Calculated properties

We ran GGA-PBEsol on Sc₆PBi₅ (C2/m) and found that its density of states within about 0.4 eV of the Fermi level is 0.296 states/eV per atom.
We ran GGA-PBEsol on K₂CaH₄ (I4/mmm) and found that its elastic constant C33 is 42.02 GPa, its elastic constant C44 is 12.96 GPa, its Poisson's ratio (Hill average) is 0.214, its longitudinal speed of sound in a polycrystal is 5.154 km/s, its transverse speed of sound in a polycrystal is 3.110 km/s and its elastic Debye temperature is 383.2 K.
When K₂PdH₆ (Fm3̄m) is calculated with SOGGA, the static dielectric constant is 5.9.
When BiIn5S2Te7 (Cm) (on the lattice of BiSb5S2Te7) is calculated with HSE06+D3(BJ), the calculated band gap is 0.59 eV.